Simulation summary

At the r²SCAN level, SrPtUO₆ (P3̄1c) shows a 5d-projected electron count per Pt site in the occupied bands of 7.6, a barycentre of the filled part of the Pt 5d band referenced to the valence band edge E_v of -3.93 eV, a 6d-projected electron count per U site in the occupied bands of 1.6, a barycentre of the filled part of the U 6d band referenced to the valence band edge E_v of -4.30 eV, a 5f-projected electron count per U site in the occupied bands of 2.5 and a barycentre of the filled part of the U 5f band referenced to the valence band edge E_v of -2.41 eV.
According to r²SCAN, Ta₃Ga₂C (P4₁32) has a 2p-projected electron count per C site in the occupied bands of 3.3 and a barycentre of the filled part of the C 2p band referenced to the Fermi energy of -4.67 eV.
According to r²SCAN, Mg3In4Ga2 (C2/c) has a 5s-projected electron count per In site in the occupied bands of 1.4, a barycentre of the filled part of the In 5s band referenced to the Fermi energy of -4.92 eV, a 5p-projected electron count per In site in the occupied bands of 2.2, a barycentre of the filled part of the In 5p band referenced to the Fermi energy of -3.25 eV, a 4s-projected electron count per Ga site in the occupied bands of 1.3 and a barycentre of the filled part of the Ga 4s band referenced to the Fermi energy of -5.96 eV.
According to r2SCAN+rVV10, CsUPo₂ (P6₃/mmc) has a 6p-projected electron count per Po site in the occupied bands of 4.7 and a barycentre of the filled part of the Po 6p band referenced to the valence band edge E_v of -2.49 eV.
According to r²SCAN, SrPt₂InGe (P2₁/m) has a 4s-projected electron count per Ge site in the occupied bands of 1.5, a barycentre of the filled part of the Ge 4s band referenced to the Fermi energy of -9.22 eV, a 4p-projected electron count per Ge site in the occupied bands of 3.0 and a barycentre of the filled part of the Ge 4p band referenced to the Fermi energy of -3.88 eV.
At the r²SCAN level, LaBi₅O₉ (Cm) shows a 5d-projected electron count per La site in the occupied bands of 1.1, a barycentre of the filled part of the La 5d band referenced to the valence band edge E_v of -3.21 eV, a 4f-projected electron count per La site in the occupied bands of 0.2, a barycentre of the filled part of the La 4f band referenced to the valence band edge E_v of -2.06 eV, a 6s-projected electron count per Bi site in the occupied bands of 1.7 and a barycentre of the filled part of the Bi 6s band referenced to the valence band edge E_v of -8.71 eV.
At the r2SCAN+U level, BaCu(TeO₃)₂ (C2/c) shows a 5p-projected electron count per Ba site in the occupied bands of 5.9, a barycentre of the filled part of the Ba 5p band referenced to the valence band edge E_v of -10.47 eV, a 3d-projected electron count per Cu site in the occupied bands of 9.2, a barycentre of the filled part of the Cu 3d band referenced to the valence band edge E_v of -3.52 eV, a 5s-projected electron count per Te site in the occupied bands of 1.3 and a barycentre of the filled part of the Te 5s band referenced to the valence band edge E_v of -8.04 eV.
According to r²SCAN, LiMnP (P4/nmm) has a 3d-projected electron count per Mn site in the occupied bands of 5.6, a barycentre of the filled part of the Mn 3d band referenced to the valence band edge E_v of -2.98 eV, a 3p-projected electron count per P site in the occupied bands of 4.4 and a barycentre of the filled part of the P 3p band referenced to the valence band edge E_v of -3.14 eV.
At the r²SCAN level, CsBaPO₄ (P2₁/m) shows a 2p-projected electron count per O site in the occupied bands of 5.2 and a barycentre of the filled part of the O 2p band referenced to the valence band edge E_v of -1.93 eV.
According to r²SCAN, Ni₃CuZn₂ (P4/mmm) has a 3d-projected electron count per Ni site in the occupied bands of 9.0, a barycentre of the filled part of the Ni 3d band referenced to the Fermi energy of -1.74 eV, a 3d-projected electron count per Cu site in the occupied bands of 9.8, a barycentre of the filled part of the Cu 3d band referenced to the Fermi energy of -2.88 eV, a 3d-projected electron count per Zn site in the occupied bands of 10 and a barycentre of the filled part of the Zn 3d band referenced to the Fermi energy of -7.43 eV.
At the r²SCAN level, SrZrNi₂As₂ (P6₃/mmc) shows a 4d-projected electron count per Zr site in the occupied bands of 3.0, a barycentre of the filled part of the Zr 4d band referenced to the Fermi energy of -2.83 eV, a 3d-projected electron count per Ni site in the occupied bands of 9.0, a barycentre of the filled part of the Ni 3d band referenced to the Fermi energy of -1.88 eV, a 4s-projected electron count per As site in the occupied bands of 1.6 and a barycentre of the filled part of the As 4s band referenced to the Fermi energy of -11.73 eV.
According to r²SCAN, Ni8Ge2Si (Immm) has a 3d-projected electron count per Ni site in the occupied bands of 8.9, a barycentre of the filled part of the Ni 3d band referenced to the Fermi energy of -2.04 eV, a 4s-projected electron count per Ge site in the occupied bands of 1.5, a barycentre of the filled part of the Ge 4s band referenced to the Fermi energy of -10.06 eV, a 4p-projected electron count per Ge site in the occupied bands of 3.2 and a barycentre of the filled part of the Ge 4p band referenced to the Fermi energy of -4.66 eV.
According to r2SCAN+rVV10, Ru₂I₅Cl (Amm2) has a 4d-projected electron count per Ru site in the occupied bands of 7.0, a barycentre of the filled part of the Ru 4d band referenced to the Fermi energy of -2.37 eV, a 5p-projected electron count per I site in the occupied bands of 5.1, a barycentre of the filled part of the I 5p band referenced to the Fermi energy of -2.77 eV, a 3p-projected electron count per Cl site in the occupied bands of 5.3 and a barycentre of the filled part of the Cl 3p band referenced to the Fermi energy of -4.06 eV.
According to r2SCAN+U, CoCm₂(SO₄)₂(TeO₃)₂ (P1̄) has a 2p-projected electron count per O site in the occupied bands of 4.9 and a barycentre of the filled part of the O 2p band referenced to the valence band edge E_v of -3.41 eV.
At the r²SCAN level, TaV₂Ru (F4̄3m) shows a 5d-projected electron count per Ta site in the occupied bands of 4.0, a barycentre of the filled part of the Ta 5d band referenced to the Fermi energy of -2.56 eV, a 3d-projected electron count per V site in the occupied bands of 3.9, a barycentre of the filled part of the V 3d band referenced to the Fermi energy of -1.58 eV, a 4d-projected electron count per Ru site in the occupied bands of 7.2 and a barycentre of the filled part of the Ru 4d band referenced to the Fermi energy of -3.21 eV.
At the r²SCAN level, AgMoO₂(PO₄) (P2₁/c) shows a 2p-projected electron count per O site in the occupied bands of 4.9 and a barycentre of the filled part of the O 2p band referenced to the valence band edge E_v of -3.44 eV.
According to r2SCAN+U, Mn₂Nb₃VO₁₂ (Pc) has a 2p-projected electron count per O site in the occupied bands of 4.9 and a barycentre of the filled part of the O 2p band referenced to the valence band edge E_v of -3.69 eV.
According to r²SCAN, Y₂Co₂In (Immm) has a 5p-projected electron count per In site in the occupied bands of 2.6 and a barycentre of the filled part of the In 5p band referenced to the Fermi energy of -2.14 eV.
According to r²SCAN, MnCoB₂ (Amm2) has a 3d-projected electron count per Mn site in the occupied bands of 5.7, a barycentre of the filled part of the Mn 3d band referenced to the Fermi energy of -3.08 eV, a 3d-projected electron count per Co site in the occupied bands of 7.8, a barycentre of the filled part of the Co 3d band referenced to the Fermi energy of -2.79 eV, a 2p-projected electron count per B site in the occupied bands of 2.7 and a barycentre of the filled part of the B 2p band referenced to the Fermi energy of -5.54 eV.
At the r2SCAN+rVV10 level, Ba₆S₂I₃Br (C2/m) shows a 5p-projected electron count per Ba site in the occupied bands of 6.0, a barycentre of the filled part of the Ba 5p band referenced to the Fermi energy of -14.94 eV, a 3p-projected electron count per S site in the occupied bands of 5.4, a barycentre of the filled part of the S 3p band referenced to the Fermi energy of -4.11 eV, a 5p-projected electron count per I site in the occupied bands of 5.7 and a barycentre of the filled part of the I 5p band referenced to the Fermi energy of -5.59 eV.
According to r²SCAN, MgGa₂TiO₆ (R3) has a 2p-projected electron count per O site in the occupied bands of 5.0 and a barycentre of the filled part of the O 2p band referenced to the valence band edge E_v of -2.06 eV.
According to r2SCAN+rVV10, Cs₂HgZn₂Se₄ (C2/m) has a 4p-projected electron count per Se site in the occupied bands of 5.2 and a barycentre of the filled part of the Se 4p band referenced to the valence band edge E_v of -2.36 eV.
According to r2SCAN+rVV10, C3H4BrCdN3S (P21/c) has a 4d-projected electron count per Cd site in the occupied bands of 10, a barycentre of the filled part of the Cd 4d band referenced to the valence band edge E_v of -7.33 eV, a 2p-projected electron count per C site in the occupied bands of 2.6, a barycentre of the filled part of the C 2p band referenced to the valence band edge E_v of -5.80 eV, a 2p-projected electron count per N site in the occupied bands of 3.3 and a barycentre of the filled part of the N 2p band referenced to the valence band edge E_v of -5.27 eV.
According to r²SCAN, Y₂Ir₃PtGe₄ (P4̄m2) has a 4s-projected electron count per Ge site in the occupied bands of 1.3, a barycentre of the filled part of the Ge 4s band referenced to the Fermi energy of -9.75 eV, a 4p-projected electron count per Ge site in the occupied bands of 2.8 and a barycentre of the filled part of the Ge 4p band referenced to the Fermi energy of -4.26 eV.
At the r²SCAN level, SrCaGa₂N₂ (P4mm) shows a 4s-projected electron count per Ga site in the occupied bands of 1.1, a barycentre of the filled part of the Ga 4s band referenced to the Fermi energy of -5.90 eV, a 4p-projected electron count per Ga site in the occupied bands of 1.7, a barycentre of the filled part of the Ga 4p band referenced to the Fermi energy of -3.17 eV, a 2p-projected electron count per N site in the occupied bands of 4.5 and a barycentre of the filled part of the N 2p band referenced to the Fermi energy of -2.24 eV.
At the r²SCAN level, Gd₃NbO₇ (Pnma) shows a 2p-projected electron count per O site in the occupied bands of 4.9 and a barycentre of the filled part of the O 2p band referenced to the valence band edge E_v of -2.11 eV.
According to r²SCAN, La3Pd8Zn3 (C2/m) has a 5d-projected electron count per La site in the occupied bands of 2.1, a barycentre of the filled part of the La 5d band referenced to the Fermi energy of -2.71 eV, a 4f-projected electron count per La site in the occupied bands of 0.2, a barycentre of the filled part of the La 4f band referenced to the Fermi energy of -2.29 eV, a 4d-projected electron count per Pd site in the occupied bands of 9.4 and a barycentre of the filled part of the Pd 4d band referenced to the Fermi energy of -2.99 eV.
At the r2SCAN+U level, Ca₂CuRuO₆ (C2) shows a 3d-projected electron count per Cu site in the occupied bands of 9.0, a barycentre of the filled part of the Cu 3d band referenced to the Fermi energy of -4.79 eV, a 4d-projected electron count per Ru site in the occupied bands of 5.5, a barycentre of the filled part of the Ru 4d band referenced to the Fermi energy of -4.65 eV, a 2p-projected electron count per O site in the occupied bands of 5.1 and a barycentre of the filled part of the O 2p band referenced to the Fermi energy of -2.99 eV.
At the r2SCAN+rVV10 level, C4H18CaCl2O8 (C2/c) shows a 3p-projected electron count per Cl site in the occupied bands of 5.6 and a barycentre of the filled part of the Cl 3p band referenced to the valence band edge E_v of -0.81 eV.
At the r²SCAN level, La6Ir2PtN (P21/c) shows a 5d-projected electron count per La site in the occupied bands of 2.0, a barycentre of the filled part of the La 5d band referenced to the Fermi energy of -2.27 eV, a 4f-projected electron count per La site in the occupied bands of 0.2, a barycentre of the filled part of the La 4f band referenced to the Fermi energy of -2.23 eV, a 5d-projected electron count per Ir site in the occupied bands of 8.0 and a barycentre of the filled part of the Ir 5d band referenced to the Fermi energy of -2.47 eV.
According to r2SCAN+rVV10, C17H10N4O5 (C2/c) has a 2p-projected electron count per N site in the occupied bands of 3.2 and a barycentre of the filled part of the N 2p band referenced to the valence band edge E_v of -4.90 eV.
According to r²SCAN, α-PbO2-type MgH₂ has a 1s-projected electron count per H site in the occupied bands of 1.7 and a barycentre of the filled part of the H 1s band referenced to the valence band edge E_v of -1.97 eV.